Computed values

MACE-MPA-0 (machine-learned potential) predicts that MnNi2Ge in Fm-3m (on the lattice of MnNi2Sb) has a G$_{Hill}$ of 8.08 GPa, an E$_{VRH}$ of 23.38 GPa, an elastic constant C$_{11}$ of 74.31 GPa, an elastic constant C$_{12}$ of 73.24 GPa, an elastic constant C$_{44}$ of 24.43 GPa and a ν$_H$ of 0.447.
rev-vdW-DF2 gives FeZnPBr in R3m (remark: not the ground state) a density of 5.500 g cm⁻³, a mean nearest-neighbour (NN) spacing of 2.483 Å, a unit cell dimension a of 3.548 Å, a length of lattice vector c of 19.28 Å and an average nearest-neighbor distance at the 9-coordinate Fe site of 2.788 Å.
DFT-PBE gives Cu3TeS3Cl in R3m (+0.5% biaxial strain in the (11-20) plane) (remark: doubtful) a ⟨ε$_∞$⟩ of 10.24 and a long-wavelength refractive index n$_∞$ averaged over polarisation directions of 3.199.
DFT-PBEsol gives a sheet of SnSSe a unit cell dimension a of 3.720 Å, a mean nearest-neighbour (NN) spacing of 2.623 Å, a separation of the outermost nuclei along the surface normal of 3.061 Å, a minimum first-shell distance around Se of 2.682 Å and a longest Se bond length in the first coordination shell of 2.682 Å.
DFT-HSE06 gives HfSiO$_4$ in P$\bar{4}$2$_1$m (under 2.5 GPa pressure) a calculated E$_g$ (direct) of 4.872 eV.
LAK predicts that GaAlN$_2$ in P3m1 has a hole conductivity effective mass (directional harmonic mean) of 0.774 m0.
DFT-PBE gives a 2D form of HfTiS$_2$Se$_2$ (remark: doubtful) an electron affinity χ of 5.5 eV.
PET-MAD-S 1.6 (machine-learned potential) predicts that sphalerite (ZnS) (uniaxial strain ∥ [110]: -0.5%) has an energy difference ΔE with respect to the unstrained lattice of 0.136 meV atom⁻¹ and a uniaxial stress (tension positive) of -0.460 GPa.
DFT-r2SCAN gives LuCu2Tl in Fm-3m a density of states within about 0.2 eV of the Fermi energy of 0.278 states/eV per atom and an average v$_F$ of 8.334 10⁵ m/s.
DFT-PBE gives MgZn5O6 in P3m1 (+2% biaxial strain in the (0001) plane, other dimensions held) an energy difference ΔE with respect to the unstrained lattice of 8.405 meV atom⁻¹ and a direction-averaged in-plane stress σ$_{ip}$ (positive for tension) of 5.400 GPa.
DFT-r2SCAN predicts that SrAl$_2$Se$_4$ in Cccm (constrained to the SrGa$_2$Se$_4$ lattice) (remark: doubtful) has an electron effective mass m* of 0.23 m0.
DFT-PBEsol predicts that Na$_2$InBC$_2$ in P$\bar{6}$m2 (constrained to the Na$_2$GaBC$_2$ lattice) has a density of states within about 0.2 eV of the Fermi energy of 0.221 states/eV per atom.